DFT results

| formula | space group | functional | result |
|---|---|---|---|
| Nb4ZnB | P4/mcc | DFT (r2SCAN) | volume 15 A^3/atom |
| SrYAu₂Ga₄ | Amm2 | DFT (r2SCAN) | 4d-projected local density of states at the Fermi level per eV per strontium atom 0.24; 4d-projected local density of states at the Fermi level per eV per yttrium atom 0.48; 5d-projected local density of states at the Fermi level per eV per gold atom 0.058; 4s-projected local density of states at the Fermi level per eV per gallium atom 0.031; 4p-projected local density of states at the Fermi level per eV per gallium atom 0.17 |